Computed values

| Compound | System | Theory | Remark | Result |
|---|---|---|---|---|
| Cl solute diffusion in the bcc Mo lattice | - | RPBE | the same calculation in r2SCAN missed its lab check | relative stability of substitutional Cl (energy above the lowest-energy Cl state there) 0.00 eV; energy difference between the Cl interstitial or interstitialcy and the most stable state of Cl there 2.92 eV |
| Cl diffusion along the coincidence interface of Mo(110) with Ti-terminated TiN(111) | 14:13 supercell match, relative rotation 0.8°, with the strain (0.2% and -2.7%) applied to TiN | DFT-r2SCAN | this method missed its lab check; an idealized interface | relative stability of substitutional Cl (energy above the lowest-energy Cl state there) 0.00 eV; energy difference between the Cl interstitial or interstitialcy and the most stable state of Cl there 0.44 eV |
| lattice diffusion of Cl in Cu | - | DFT-r2SCAN | this method missed its lab check | relative stability of substitutional Cl (energy above the lowest-energy Cl state there) 0.00 eV; energy of the Cl–vacancy complex on Cu sites above the most stable Cl configuration there 0.28 eV |